[WC] Ba2Sr6Au [#225], (111) surface plane, 21.1 Å thick film (remark: doubtful: it includes the strain energy of another functional's geometry): surface energy = 0.31 J/m2
[PBEsol] Y5SbBi4 [#87], (110) surface plane, 13.9 Å thick film: surface energy = 0.88 J/m2
[r2SCAN+SOC] Au3In4Sn2 [I-4m2], (100) surface, 9.3 Å film (remark: doubtful: it includes the strain energy of another functional's geometry): surface energy = 0.61 J/m2
[PBEsol] YSc5P6 [#12], (010) surface plane, 11.3 Å thick film: surface energy = 1.71 J/m2
[HSE06] SrPdTe [#187], (11-20) surface plane, 4.6 Å thick film (remark: doubtful: it includes the strain energy of another functional's geometry): surface energy = 0.63 J/m2
[PBEsol] CaMg5As4 [#164], (11-20) surface plane, 6.4 Å thick film: surface energy = 0.90 J/m2
[MACE-MPA-0 (machine-learned potential)] La2PtPd2 [#71], (001) surface plane, 12.1 Å thick film: surface energy = 1.15 J/m2
[HSE06] BaIn3Bi [#107], (100) surface plane, 4.9 Å thick film (remark: doubtful: it includes the strain energy of another functional's geometry): surface energy = 0.39 J/m2
[HISS] Cd4HgS4Se [Imm2], (010) surface, 6.3 Å film (remark: doubtful: it includes the strain energy of another functional's geometry): surface energy = 0.42 J/m2
[MACE-MPA-0+D3(BJ) (machine-learned potential)] AlSnO3 [#162], (11-20) surface plane, 7.5 Å thick film: surface energy = 0.44 J/m2
[vdW-DF2] Ag2HgSiSe3Te [#8], (010) surface plane, 4.2 Å thick film (remark: doubtful: it includes the strain energy of another functional's geometry): surface energy = 0.32 J/m2
[r2SCAN+rVV10] CoVO4 [#12], (100) surface plane, 5.5 Å thick film: surface energy = 0.91 J/m2
[r2SCAN] SrSiO3 [#33], (010) surface plane, 5.6 Å thick film: surface energy = 0.63 J/m2
[r2SCAN+SOC] BaS3 [Aea2], (100) surface, 3.4 Å film: surface energy = 0.33 J/m2
[rMS-RPBEl] Mg8ScPt6 [#148], (0001) surface plane, 10.8 Å thick film (remark: doubtful: it includes the strain energy of another functional's geometry): surface energy = 0.90 J/m2
[r2SCAN] IrSbP [#14], (001) surface plane, 8.6 Å thick film: surface energy = 1.35 J/m2